First-principles data

LaMnSbO6 (P312), -1% biaxial strain in the (0001) plane / PBEsol+DMFT / largest lasting moment of a d shell in the paramagnet 2.954 μB / largest instantaneous moment of a d shell 3.155 μB
TaMo2WO8 (#10) / PBEsol+DMFT / largest lasting moment of a d shell in the paramagnet 0.579 μB / largest instantaneous moment of a d shell 1.772 μB / mass enhancement of the quasiparticles 1.496
PdNiZr4P2 (#6) / PBEsol+DMFT / largest lasting moment of a d shell in the paramagnet 0.058 μB / largest instantaneous moment of a d shell 1.053 μB / mass enhancement of the quasiparticles 1.044
Rh2FeS4 (#2), in the FeRh2Se4 lattice / PBEsol+DMFT / largest lasting moment of a d shell in the paramagnet 3.032 μB / largest instantaneous moment of a d shell 3.156 μB